Calculated properties

With r2SCAN, we obtain for the alpha-cristobalite-like CO2 (001) surface (thickness t = 12.7 Å) an E_vac − E_CBM of 3.13 eV.
Calculations on Ge substituting for As (site 2 of 5) in In5GaPAs5 [P3m1] (1 in 15) with SevenNet-0 (machine-learned potential) yield a substitution energy E_sub of 0.67 eV.